Within HSE06 on r2SCAN+rVV10 geometries, polar orthorhombic (Pca21) ZrO2 with Y on 6.25% of the cation sites and Ta on 6.25% of the cation sites ((001) film at -2% biaxial strain, one quasi-random Zr28Y2Ta2O64 cell, lowest unconstrained path found for polarization reversal in 32 formula units) (remark: not checked against measurements) is found to have a ferroelectric switching barrier of 35.1 meV per formula unit.
Within r2SCAN, polar orthorhombic (Pca21) ZrO2 with Co on 3.12% of the cation sites and compensating vacancies on 1.56% of the O sites (stress-free, one quasi-random Zr31CoO63 cell, uniform polarization reversal with the polar and spacer layers swapping roles) (remark: not checked against measurements) is found to have a ferroelectric switching barrier of 40.0 meV per formula unit, a total energy change on polarization reversal with the dopant configuration frozen of 20.1 meV per formula unit and a half the switched polarization along c of 47.7 μC/cm².
polar orthorhombic (Pca21) HfO2 with Ba on 9.38% of the cation sites and compensating vacancies on 4.69% of the O sites (stress-free, one quasi-random Hf29Ba3O61 cell, lowest unconstrained path found for polarization reversal in 32 formula units) was studied in r2SCAN (remark: not checked against measurements; a more distorted form of the stress-free polar phase is lower), where its ferroelectric switching barrier equals 3.4 meV per formula unit.
Within r2SCAN+rVV10, calcium- and silicon-codoped wurtzite GaN, with 12.5% and 12.5% of cation sites occupied, respectively (stress-free, one quasi-random Ga36Ca6Si6N48 cell, uniform polarization reversal through the layered hexagonal structure) (remark: not checked against measurements) is found to have a ferroelectric switching barrier of 414.2 meV per formula unit, a total energy change on polarization reversal with the dopant configuration frozen of -4.2 meV per formula unit and a half the switched polarization along c of 129.9 μC/cm².
Within r2SCAN+rVV10, wurtzite-type Al0.67Sc0.33N with gallium substituted on 25% of the cation sites (stress-free, one quasi-random Al20Sc16Ga12N48 cell, lowest unconstrained path found for polarization reversal in 48 formula units) (remark: not checked against measurements) is found to have a ferroelectric switching barrier of 70.1 meV per formula unit.
Within LDA, polar orthorhombic (Pca21) HfO2 with Sn on 3.12% of the cation sites (stress-free, one quasi-random Hf31SnO64 cell, uniform polarization reversal with the polar and spacer layers swapping roles) (remark: not checked against measurements) is found to have a ferroelectric switching barrier of 122.6 meV per formula unit, a total energy change on polarization reversal with the dopant configuration frozen of -0.1 meV per formula unit and a half the switched polarization along c of 56.2 μC/cm².
Within r2SCAN, oxygen-deficient, lanthanum-doped ZrO2 in the polar Pca21 structure (compensating vacancies on 1.56% of O sites, dopants on 6.25% of cation sites and filling adjacent cation layers one by one along the c axis) (stress-free, Zr30La2O63 cell, lowest unconstrained path found for polarization reversal in 32 formula units) (remark: not checked against measurements) is found to have a ferroelectric switching barrier of 14.2 meV per formula unit.
Within r2SCAN+rVV10, Hf0.5Zr0.5O2:(Ta,N) in the polar Pca2₁ phase, 6.25% cation-site Ta and 3.12% anion-site N (stress-free, one quasi-random Hf15Zr15Ta2O62N2 cell, uniform polarization reversal through the tetragonal structure) (remark: not checked against measurements) is found to have a ferroelectric switching barrier of 60.0 meV per formula unit, a total energy change on polarization reversal with the dopant configuration frozen of -1.1 meV per formula unit and a half the switched polarization along c of 53.5 μC/cm².
polar orthorhombic (Pca21) HfO2 with B on 12.5% of the cation sites and compensating vacancies on 3.12% of the O sites (stress-free, one quasi-random Hf28B4O62 cell, uniform polarization reversal through the tetragonal structure) was studied in LDA (remark: not checked against measurements; the tetragonal structure is no minimum here, so the path may pass by others), where its ferroelectric switching barrier equals 107.8 meV per formula unit, its total energy change on polarization reversal with the dopant configuration frozen equals 17.6 meV per formula unit and its half the switched polarization along c equals 44.6 μC/cm².
Within HSE06 on r2SCAN+rVV10 geometries, polar orthorhombic (Pca21) ZrO2 with La on 6.25% of the cation sites and compensating vacancies on 1.56% of the O sites (stress-free, one quasi-random Zr30La2O63 cell, uniform polarization reversal through the tetragonal structure) (remark: not checked against measurements) is found to have a ferroelectric switching barrier of 44.4 meV per formula unit.
Hf0.5Zr0.5O2:(Lu,Ta) in the polar Pca2₁ phase, on 3.12% and 3.12% of cation sites respectively (stress-free, one quasi-random Hf15Zr15LuTaO64 cell, uniform polarization reversal with oxygen crossing the cation planes, through Pbcm) was studied in LDA (remark: not checked against measurements), where its ferroelectric switching barrier equals 146.5 meV per formula unit, its total energy change on polarization reversal with the dopant configuration frozen equals 0.4 meV per formula unit and its half the switched polarization along c equals 66.8 μC/cm².
polar orthorhombic (Pca21) ZrO2 with Lu on 3.12% of the cation sites and Nb on 3.12% of the cation sites (stress-free, one quasi-random Zr30LuNbO64 cell, uniform polarization reversal with oxygen crossing the cation planes, through Pbcm) was studied in PBEsol (remark: not checked against measurements), where its ferroelectric switching barrier equals 134.3 meV per formula unit, its total energy change on polarization reversal with the dopant configuration frozen equals 0.1 meV per formula unit and its half the switched polarization along c equals 66.3 μC/cm².
polar orthorhombic (Pca21) Hf0.5Zr0.5O2 with Ce on 9.38% of the cation sites (stress-free, one quasi-random Zr15Hf14Ce3O64 cell, uniform polarization reversal through the tetragonal structure) was studied in PBEsol (remark: not checked against measurements), where its ferroelectric switching barrier equals 39.5 meV per formula unit, its total energy change on polarization reversal with the dopant configuration frozen equals 3.0 meV per formula unit and its half the switched polarization along c equals 50.1 μC/cm².
Within LDA, wurtzite AlN with Ca on 4.17% of the cation sites and O on 4.17% of the anion sites (stress-free, one quasi-random Al46Ca2N46O2 cell, uniform polarization reversal through the layered hexagonal structure) (remark: not checked against measurements) is found to have a ferroelectric switching barrier of 178.4 meV per formula unit, a total energy change on polarization reversal with the dopant configuration frozen of 3.0 meV per formula unit and a half the switched polarization along c of 130.1 μC/cm².
Within r2SCAN+rVV10, polar orthorhombic (Pca21) ZrO2 with Mg on 3.12% of the cation sites and compensating vacancies on 1.56% of the O sites ((111) film at +2% biaxial strain, one quasi-random Zr31MgO63 cell, uniform polarization reversal with oxygen crossing the cation planes, through Pbcm) (remark: not checked against measurements) is found to have a ferroelectric switching barrier of 140.0 meV per formula unit, a total energy change on polarization reversal with the dopant configuration frozen of -1.4 meV per formula unit, a half the switched polarization along c of 69.9 μC/cm² and a spontaneous polarization P_s perpendicular to the film plane of 39.8 μC/cm².
Within LDA, wurtzite GaN with Zn on 12.5% of the cation sites and Ti on 12.5% of the cation sites (stress-free, one quasi-random Ga36Zn6Ti6N48 cell, lowest unconstrained path found for polarization reversal in 48 formula units) (remark: not checked against measurements) is found to have a ferroelectric switching barrier of 97.3 meV per formula unit.
Hf0.5Zr0.5O2:(Al,F) in the polar Pca2₁ phase, 3.12% cation-site Al and 1.56% anion-site F (stress-free, one quasi-random Zr16Hf15AlO63F cell, uniform polarization reversal with oxygen crossing the cation planes, through Pbcm) was studied in HSE06 on r2SCAN+rVV10 geometries (remark: not checked against measurements), where its ferroelectric switching barrier equals 174.0 meV per formula unit.
HfO2:(Lu,Ta) in the polar Pca2₁ phase, on 6.25% and 6.25% of cation sites respectively (stress-free, one quasi-random Hf28Lu2Ta2O64 cell, uniform polarization reversal through the tetragonal structure) was studied in r2SCAN+rVV10 (remark: not checked against measurements), where its ferroelectric switching barrier equals 81.6 meV per formula unit, its total energy change on polarization reversal with the dopant configuration frozen equals -2.7 meV per formula unit and its half the switched polarization along c equals 54.0 μC/cm².
Mg-doped wurtzite ZnO (25% of cations replaced), dopants in full columns along [0001] (stress-free, Zn36Mg12O48 cell, uniform polarization reversal through the layered hexagonal structure) was studied in r2SCAN+rVV10 (remark: not checked against measurements), where its ferroelectric switching barrier equals 68.4 meV per formula unit and its total energy change on polarization reversal with the dopant configuration frozen equals 0.0 meV per formula unit.
Within r2SCAN+rVV10, Ti-alloyed polar Pca2₁ Hf0.5Zr0.5O2 with Ti on 25% of cation sites (stress-free, one quasi-random Hf12Zr12Ti8O64 cell, uniform polarization reversal with oxygen crossing the cation planes, through Pbcm) (remark: not checked against measurements) is found to have a ferroelectric switching barrier of 104.4 meV per formula unit, a total energy change on polarization reversal with the dopant configuration frozen of -1.5 meV per formula unit and a half the switched polarization along c of 72.3 μC/cm².
Within r2SCAN+rVV10, wurtzite GaN with Zn on 4.17% of the cation sites and O on 4.17% of the anion sites (stress-free, one quasi-random Ga46Zn2N46O2 cell, uniform polarization reversal through the layered hexagonal structure) (remark: not checked against measurements) is found to have a ferroelectric switching barrier of 462.5 meV per formula unit and a total energy change on polarization reversal with the dopant configuration frozen of -0.1 meV per formula unit.
Within PBEsol, wurtzite Al0.67Sc0.33N with Mg on 2.08% of the cation sites and O on 2.08% of the anion sites (stress-free, one quasi-random Al31Sc16MgN47O cell, uniform polarization reversal through the layered hexagonal structure) (remark: not checked against measurements) is found to have a ferroelectric switching barrier of 50.5 meV per formula unit and a total energy change on polarization reversal with the dopant configuration frozen of 4.6 meV per formula unit.
polar orthorhombic (Pca21) Hf0.5Zr0.5O2 with Sc on 3.12% of the cation sites and Ta on 3.12% of the cation sites (stress-free, one quasi-random Hf15Zr15ScTaO64 cell, uniform polarization reversal with oxygen crossing the cation planes, through Pbcm) was studied in PBEsol (remark: not checked against measurements), where its ferroelectric switching barrier equals 151.8 meV per formula unit, its total energy change on polarization reversal with the dopant configuration frozen equals 0.3 meV per formula unit and its half the switched polarization along c equals 67.3 μC/cm².
orthorhombic Pca2_1 ZrO2 with Gd and Ti on 12.5% and 6.25% of the cation sites and compensating V_O on 3.12% of the O sites (stress-free, one quasi-random Zr26Gd4Ti2O62 cell, lowest unconstrained path found for polarization reversal in 32 formula units) was studied in LDA (remark: not checked against measurements; the polar phase is strongly distorted), where its ferroelectric switching barrier equals 75.6 meV per formula unit.
Within r2SCAN, w-GaN with 8.33% As on the anion sublattice (stress-free, Ga48N44As4 cell, uniform polarization reversal through the layered hexagonal structure) (remark: not checked against measurements) is found to have a ferroelectric switching barrier of 533.9 meV per formula unit, a total energy change on polarization reversal with the dopant configuration frozen of 0.0 meV per formula unit and a half the switched polarization along c of 127.3 μC/cm².
Within r2SCAN, Si-alloyed polar Pca2₁ HfO2 with Si on 3.12% of cation sites (stress-free, one quasi-random Hf31SiO64 cell, uniform polarization reversal with the polar and spacer layers swapping roles) (remark: not checked against measurements; another path to the same state is lower) is found to have a ferroelectric switching barrier of 39.9 meV per formula unit.
Within r2SCAN, polar orthorhombic (Pca21) ZrO2 with Sc on 6.25% of the cation sites and compensating vacancies on 1.56% of the O sites ((111) film at 0% biaxial strain, one quasi-random Zr30Sc2O63 cell, uniform polarization reversal with the polar and spacer layers swapping roles) (remark: not checked against measurements) is found to have a ferroelectric switching barrier of 35.1 meV per formula unit, a total energy change on polarization reversal with the dopant configuration frozen of 12.4 meV per formula unit and a half the switched polarization along c of 47.6 μC/cm².
Within LDA, Si-alloyed polar Pca2₁ ZrO2 with Si on 6.25% of cation sites ((111) film at 0% biaxial strain, one quasi-random Zr30Si2O64 cell, uniform polarization reversal with oxygen crossing the cation planes, through Pbcm) (remark: not checked against measurements) is found to have a ferroelectric switching barrier of 165.3 meV per formula unit, a total energy change on polarization reversal with the dopant configuration frozen of 0.3 meV per formula unit and a half the switched polarization along c of 78.4 μC/cm².
Within r2SCAN, wurtzite-type GaN with lutetium substituted on 16.7% of the cation sites ((0001) film at +2% biaxial strain, one quasi-random Ga40Lu8N48 cell, lowest unconstrained path found for polarization reversal in 48 formula units) (remark: not checked against measurements) is found to have a ferroelectric switching barrier of 83.0 meV per formula unit.
polar orthorhombic (Pca21) HfO2 with Sn on 12.5% of the cation sites (stress-free, one quasi-random Hf28Sn4O64 cell, uniform polarization reversal with the polar and spacer layers swapping roles) was studied in r2SCAN+rVV10 (remark: not checked against measurements), where its ferroelectric switching barrier equals 49.3 meV per formula unit, its total energy change on polarization reversal with the dopant configuration frozen equals 0.7 meV per formula unit and its half the switched polarization along c equals 50.6 μC/cm².
wurtzite Al0.67Sc0.33N with Ti on 4.17% of the cation sites and C on 4.17% of the anion sites (stress-free, one quasi-random Al30Sc16Ti2C2N46 cell, lowest unconstrained path found for polarization reversal in 48 formula units) was studied in PBEsol (remark: not checked against measurements), where its ferroelectric switching barrier equals 36.4 meV per formula unit.
Zr-alloyed polar Pca2₁ HfO2 with Zr on 50% of cation sites (stress-free, one quasi-random Hf16Zr16O64 cell, uniform polarization reversal through the tetragonal structure) was studied in PBEsol (remark: not checked against measurements), where its ferroelectric switching barrier equals 59.2 meV per formula unit, its total energy change on polarization reversal with the dopant configuration frozen equals 0.0 meV per formula unit and its half the switched polarization along c equals 54.5 μC/cm².